## lithium niobate-structured LiTaO3(10−10)/Pt(111) interface
r2SCAN+rVV10 results
remark: this method failed a lab check: a work of adhesion's change between two substrates
work of separation: 1.24 J/m²
work of adhesion (at most twice the metal's surface energy): 1.24 J/m²
contact angle: 114 degrees

## CaSnO3/BiAlO3 interface, strained to LSAT (001)
a dielectric-dependent hybrid+SOC results
hole barrier from the first layer into the second: -1.27 eV
calculated first layer's gap: 5.33 eV
calculated second layer's gap: 2.88 eV